First-principles data

DFT-r2SCAN run on diffusive transport of aluminum along the Cu(111)/TiN(111) coincidence interface (TiN terminated by N), surface cell ratio 4:3, misorientation 30°, ε1 = -2.4% and ε2 = -2.4% in TiN (remark: this method missed its lab check; an idealized interface) finished: migration energy of the Al–vacancy pair on Cu sites along [1̄01] = 0.82 eV, migration energy of the Al–vacancy pair on Cu sites along [12̄1] = 0.82 eV
RPBE run on Al diffusion in bulk fcc Cu (remark: the same calculation in r2SCAN missed its lab check) finished: migration energy of the substitutional aluminum–copper vacancy complex = 0.65 eV